LAK on r2SCAN geometries gives a Ga atom (bonded to 4 O at 1.82 to 1.94 Å) in a-InGaZnO4 (cooling rate 270 K/ps) (quenched, defect-free, sample ID 2) (remark: such values missed their lab check; a learned potential made the glass) a ⁷¹Ga quadrupole coupling C_Q (eQV_zz/h) of 20.4 MHz.